Simulation summary

HSE06 predicts that interstitial O near the interface of amorphous Al2O3 on amorphous SiO2 (2.0 Å into the amorphous Al2O3 from interface 1, bonded to 3 Al at charge +2, bonded to 4 Al at charge -2) (remark: one site in one model; one charge is only metastable; the glass itself may hold the carrier; includes a wider rearrangement of the stack; the defect moves or rebonds away from this site; not converged with the cell's size; this method missed its lab check; includes rebonding) has a vertical level above valence band of amorphous Al2O3 (charge +2 to +1) of 4.42 eV, a relaxation energy after the vertical transition (charge +2 to +1) of 4.81 eV and a mass-weighted displacement ΔQ between the charge states (+2/+1) of 6.4 amu^½ Å.